Formula  Space group  Case  Functional  Remark  Result
V11Mo  Immm  (001) surface, 19.0 Å film  GGA-PBEsol  -  average DOS within approximately ±0.2 eV of the Fermi level 1.551 states/eV per atom
tetragonal Ir3Ni  P4/mmm  (110) facet, slab thickness = 5.7 Å  GGA-PBEsol  -  WF 5.44 eV
cubic manganese aluminum  Pm-3m  Be_Mn center, Be doping level: 25%  GGA-PBEsol  -  average DOS within approximately ±0.4 eV of the Fermi level 0.838 states/eV per atom; spin polarization near EF -53.76 %; total magnetization of the cell 4.341 μ_B; largest single-site spin moment (m_max) 1.489 μ_B
zircon-type bismuth vanadate  -  -  GW (G0W0@PBE)  -  calculated maximum gap around the Fermi energy 4.347 eV; calculated HOMO-LUMO energy gap ΔEHL 4.347 eV
hexagonal Ba2Al  P-62m  (10-10) facet, slab thickness = 7.6 Å  r2SCAN meta-GGA  -  γ_surf 0.42 J/m²
tetragonal SrScPt2Zn  I-4m2  -  GGA-PBEsol  without LO-TO splitting  highest Γ-point phonon frequency 256 1/cm
monoclinic Si2C3  Cm  neutral Vac_Si center (site 4 of 4), Si-rich environment, 50 atoms per supercell  GGA-PBEsol  doubtful  formation energy E_f 4.96 eV
cubic zinc peroxide  -  (110) facet, slab thickness = 6.9 Å  HSE06 hybrid DFT  -  calculated Eg (direct) 3.411 eV
Hf3NbC4  Cmmm  -  r2SCAN meta-GGA  -  a-axis length 6.505 Å; b lattice parameter 9.182 Å; c-axis lattice parameter 3.249 Å
monoclinic Hf4TiVN4  Cm  -  DFT-LDA  doubtful: it includes the strain energy of another functional's geometry  formation energy per atom -1.76 eV/atom
monoclinic Na3LiMn2Br4Cl4  Pm  -  GGA-PBEsol  -  mean atomic volume 24.9 Å^3/atom
monoclinic Au2Ag2Ga  C2/c  -  v2-sregTM  -  average DOS within approximately ±0.4 eV of the Fermi level 0.298 states/eV per atom
Sc3Ru2Pt  -  (101) film, about 12 Å thick ({310} on the underlying cubic axes), with Co for the outermost Ru  GGA-PBEsol  -  WF 3.40 eV
monoclinic AgS2  P2/c  neutral Li_i center, S-rich environment, 24 atoms per supercell  GGA-PBEsol  -  formation energy E_f -1.58 eV
monoclinic NbWSe4  Cm  -  rMGGAC  -  average DOS within approximately ±0.4 eV of the Fermi level 0.387 states/eV per atom
half-Heusler ZrRuSb  -  (110) facet, slab thickness = 11.1 Å  HSE06 hybrid DFT  -  calculated band-gap energy 0.00 eV
AuIn2Sn2Sb  R-3m  (11-20) surface, 8.1 Å film  r2SCAN+SOC  -  calculated band-gap energy 0.00 eV
trigonal La3BiSe2  P-3m1  (10-10) facet, slab thickness = 15.2 Å  HSE06 hybrid DFT  -  average DOS within approximately ±0.2 eV of the Fermi level 0.407 states/eV per atom
La3Y12Sc  P4/mmm  neutral Y vacancy (site 1 of 5), 32-atom cell  r2SCAN meta-GGA  -  average DOS within approximately ±0.4 eV of the Fermi level 1.619 states/eV per atom
cubic cesium hexachlorocerate(IV)  Fm-3m  (111) facet, slab thickness = 12.2 Å  r2SCAN+D4  -  calculated band-gap energy 2.04 eV
orthorhombic NaCoF3  Cmcm  (110) facet, slab thickness = 11.4 Å  HSE06 hybrid DFT  -  ionization potential (IP) 6.80 eV
orthorhombic In3Ga5P5As3  Pmm2  neutral Vac_In center (next to 2 As and 2 P), 32-atom supercell, referenced to the pure elements  HSE06 hybrid DFT  doubtful: it includes the strain energy of another functional's geometry  formation energy E_f 2.70 eV
tetragonal magnesium orthotitanate  P4122  Mo_Ti center, site fraction 1/4  M06-2X  doubtful  calculated maximum gap around the Fermi energy 5.657 eV
trigonal boron monoselenide  P-3m1  -  PET-MAD-S 1.6+D3(BJ) (machine-learned potential)  doubtful: it relaxed to a cell whose proportions differ from the given one's by over 8%  mean atomic volume 15.7 Å^3/atom